At the rev-vdW-DF2 level, the band of the bend of OH bonded to Ru and Si (mixed with the bend of CH bonded to two C and Ru; one mode per cell) at the reacting site after the step Ru(chd)(CO)3 → Ru(chd)(CO)2* + CO (chd = 1,3-cyclohexadiene) on α-cristobalite SiO2(101) slab bearing 4.9 single silanols (≡Si-OH) per square nanometer of surface (cell area 1.6 nm²) (remark: not checked against measurements; the product may have lower forms) shows an out-of-plane IR intensity per cell of 41 km/mol.
According to r2SCAN ΔSCF on r2SCAN+rVV10 geometries, a surface O atom (bonded to O and 3 Hf; 3.4 Å below the adsorbate-free surface's top heavy atom) beside reacted F2 (split into 2 × F (on Hf)) on hydroxylated monoclinic HfO2 (001) facet with 7.6 μ-OH groups per nm² (areal coverage of 0.95 per square nanometer) (remark: its lab check passed, but had no case like this; other products may be lower) has an O 1s initial-state shift vs. the substrate line of 2.51 eV.